| Formula | Space group | Case | Functional | Surface formation energy [J/m2] |
|---|---|---|---|---|
| MnCo6Ni6B | R-3 | (10-10) surface | r²SCAN | 2.3 |
| (001) Au2V4C3 surface | No. 12 | - | r²SCAN | 0.8 |
| (115) Ni15TiSi4 surface | No. 123 | spin-unpolarized | r²SCAN | 2.2 |
| (103) AlCdBS4 surface | No. 82 | - | r2SCAN+rVV10 | 0.8 |